Formula	Space group	Functional	Bulk modulus K [GPa]
tetragonal GaAlN₂	#115	GGA-PBEsol	196